Mg3CdS2Te2 [R3m]
functional: SevenNet-0 (machine-learned potential)
lowest optical phonon frequency at Γ (imaginary shown as negative): 28.48 cm^-1

Al5Cu2Ti [I4/mmm]
functional: HSE06
lowest optical phonon frequency at Γ (imaginary shown as negative): 129.4 cm^-1